First-principles data

Formula	Case	Functional	Remark	Result
amorphous Al2O3 with 7.2 OH per nm²	reaction O-H* + Hf(NMe2)4 → O-Hf(NMe2)3* + HNMe2 (Hf(NMe2)4 = tetrakis(dimethylamido)hafnium) at a full inhibitor layer of (dimethylamino)trimethylsilane (bound by SiMe3(NMe2) + H* → SiC3H9* + C2H7N; 2.7 per nm²), less one molecule per cell,, 1.11 nm² cell	r²SCAN+rVV10	one patch of a glass that a learned potential made; the slab has a lower form	Bader charge of the reacting O atom at the transition state -1.48 e; Bader charge of the reacting H atom at the transition state 0.57 e; Bader charge of the reacting Hf atom at the transition state 2.50 e; Bader charge of the reacting N atom at the transition state -1.24 e
amorphous SiO2 with 4.1 OH per nm²	reaction O-H* + HfCl4 → O-HfCl3* + HCl at a full inhibitor layer of pivalic acid (bound by tBuCOOH + OH* → C5H9O2* + H2O; 2.8 per nm²), 1.45 nm² cell	r²SCAN+rVV10	one patch of a glass that a learned potential made; the slab has a lower form	Bader charge of the reacting O atom at the transition state -1.50 e; Bader charge of the reacting H atom at the transition state 0.47 e; Bader charge of the reacting Hf atom at the transition state 2.56 e; Bader charge of the reacting Cl atom at the transition state -0.47 e
amorphous HfO₂ with 6.7 OH per 100 Å² of surface	reaction triazole → C2H2N3* + H* (by N-H scission; triazole = 1,2,4-triazole), surface cell area 1.19 nm²	r²SCAN+rVV10	one patch of a glass that a learned potential made	Bader charge of the reacting O atom at the transition state -1.34 e; Bader charge of the reacting Hf atom at the transition state 2.70 e; Bader charge of the reacting H atom at the transition state 0.59 e